RPBE//r2SCAN+rVV10 gives the etch step (*O)2SiF(OH) + HF(g) + HF(g) → (*O)2SiF2 + HF(g) + H2O(g) (HF replacing OH, with a second HF as the proton's relay) on amorphous SiO<sub>2</sub> surface with an OH density of 4.1 nm⁻² (1.45 nm² cell, Si site starting with one 1.59 Å bond to F and 1.59, 1.61 and 1.63 Å bonds to O) (remark: not checked against measurements; one patch of a glass that a learned potential made; one site of one small amorphous model; the reference surface relaxed to a lower form; the surface is metastable, as it has a lower form) a total co-adsorption energy of the two molecules in the initial state, negative for binding of -0.37 eV, a reaction energy at infinite separation of both reactants and products of -0.16 eV, a reaction energy from the separated reactants to the adsorbed products, before desorption of -0.31 eV and a ΔE<sub>des</sub> for both gaseous products of 0.15 eV. rev-vdW-DF2//r2SCAN+rVV10 predicts that the etch step (*N)2(*NH)Si(NH2) + HF(g) + NH3(g) → (*N)2SiF(NH2)···*NH2 + NH3(g) (HF adding across the Si-N back bond (to *NH), with NH3 as the proton's relay) on β-Si<sub>3</sub>N<sub>4</sub> (0001) slab with 6.0 surface NH<sub>2</sub> and 6.0 surface NH per square nanometer (surface unit cell of 1.50 nm²) (remark: not checked against measurements) has a total co-adsorption energy of the two molecules in the initial state, negative for binding of -1.16 eV, a reaction energy at infinite separation of both reactants and products of 0.30 eV, a reaction energy from the separated reactants to the adsorbed products, before desorption of 0.00 eV and a desorption energy of the gaseous reaction product of 0.29 eV. rev-vdW-DF2//r2SCAN+rVV10 predicts that the etch step (*Si)2(*SiH)Si(OH) + HF(g) + H2O(g) → (*Si)2SiF(OH) + *SiH2 + H2O(g) (HF breaking the Si-Si dimer bond, with H2O as the proton's relay) on Si(100)-(2×1) with one OH and one H on each dimer, all OH on the same side of the dimer row (surface unit cell of 1.18 nm²) (remark: not checked against measurements) has a total co-adsorption energy of the two molecules in the initial state, negative for binding of -1.14 eV and a reaction energy at infinite separation of both reactants and products of -1.35 eV. rev-vdW-DF2//r2SCAN+rVV10 gives the etch step (*Ge)2(*GeH)Si(OH) + H2O(g) + H2O(g) → (*Ge)(*GeH)Si(OH)2 + *GeH + H2O(g) (H2O breaking the Si-Ge back bond, with a second H2O as the proton's relay) on Si<sub>0.5</sub>Ge<sub>0.5</sub>(100)(2×1) with two H per dimer (one on each atom) (cleavage of the 2.39 Å bond of the Si initially coordinated by O at 1.66 Å and Ge at 2.39, 2.39 and 2.46 Å, cell area 1.22 nm²) (remark: not checked against measurements; one random arrangement of the alloy) an energy change on co-adsorbing the two unreacted molecules (negative means bound) of -0.91 eV, an energy of reaction for infinitely separated reactants and products of -0.28 eV, an E(separated products) − E(separated reactants) at the best site found of -0.34 eV, a reaction energy from separated reactants to adsorbed products of -0.66 eV and an energy required to desorb the volatile reaction product of 0.37 eV.